crystal  space group  theory  σ_abs/V for a small spherical nanoparticle in water at λ = 400–700 nm [μm²/μm³]  σ_abs/V for a small spherical nanoparticle in water at λ = 700–1350 nm [μm²/μm³]
orthorhombic RhCoMo2  Pmmm, No. 47  r2SCAN  7.9  2.7
tetragonal FeMnLaC2  I-4m2, No. 119  r2SCAN  18  5.7
tetragonal Al7AgBa2  P-4m2, No. 115  r2SCAN  12  5.4
orthorhombic ScY3Sb4  Cmmm, No. 65  r2SCAN+rVV10  13  4.5
tetragonal Au4BaAs3  P4/mmm, No. 123  r2SCAN  17  6.3
tetragonal CuZrHfMg  P4mm, No. 99  r2SCAN  15  4.0
LaNi2P4  I4/mmm  r2SCAN  14  5.5
orthorhombic Zn5PtLa2  Cmcm, No. 63  r2SCAN  21  3.7
trigonal Ti3AgS6  P-31c, No. 163  r2SCAN  15  5.1
hexagonal ZnZr5Si3  P63/mcm, No. 193  r2SCAN  14  5.8
monoclinic CuMg2Sr2  C2/c, No. 15  r2SCAN  37  4.8
orthorhombic In2PtPd3  Cmmm, No. 65  r2SCAN  19  4.8